Calculated properties

Task: estimate the DFT-r2SCAN result for TaGe [I41md].
Answer: formation energy from the elements -0.02 eV/atom

Q: What does DFT-r2SCAN give for MgCdHg2Se4 [Cm]?
A: The formation energy from the elements is -0.68 eV/atom.

Task: estimate the DFT-r2SCAN result for In2Hf2O7 [No. 12].
Answer: formation energy from the elements -2.73 eV/atom

Q: What does DFT (LDA) give for InGaAl2Sb3As [No. 8] (remark: doubtful: it includes the strain energy of another functional's geometry)?
A: The formation energy from the elements is -0.18 eV/atom.

Task: estimate the DFT-HSE06 result for Ca4BiSeSI [No. 119].
Answer: formation energy from the elements -1.66 eV/atom

Task: estimate the PBEsol+D3(BJ) result for MgZnSSe [Cc] (remark: doubtful: it includes the strain energy of another functional's geometry).
Answer: formation energy from the elements -1.02 eV/atom

Q: What does r2SCAN+SOC give for V3Ru [No. 71]?
A: The formation energy from the elements is -0.34 eV/atom.

Q: What does PET-OMat-S+D3(BJ) (machine-learned potential) give for Ba2TlInSb2 [No. 8]?
A: The formation energy from the elements is -0.64 eV/atom.

Q: What does DFT (LDA) give for TiPdCuAu [No. 119] (remark: doubtful: it includes the strain energy of another functional's geometry)?
A: The formation energy from the elements is -0.38 eV/atom.

Task: estimate the optB88-vdW result for SnGeO4 [No. 109].
Answer: formation energy from the elements -1.83 eV/atom

Q: What does DFT (LDA) give for CuAsS2 [Pnma] (remark: doubtful: it includes the strain energy of another functional's geometry)?
A: The formation energy from the elements is -0.29 eV/atom.

Q: What does r2SCAN+rVV10 give for delta1-MoN?
A: The formation energy from the elements is -0.48 eV/atom.
Experiment gives MoN (phase not stated) a formation enthalpy of -17 kcal/mol.

Q: What does DFT-PBEsol give for VMo [Fd-3m]?
A: The formation energy from the elements is -0.11 eV/atom.

Q: What does DFT-HSE06 give for ScRhPtAu [No. 47]?
A: The formation energy from the elements is -0.92 eV/atom.

Task: estimate the DFT-PBEsol result for SnCd3SSe3 [No. 160].
Answer: formation energy from the elements -0.49 eV/atom

Task: estimate the DFT-HSE06 result for Zn5Ag3Al4 [No. 8].
Answer: formation energy from the elements 0.00 eV/atom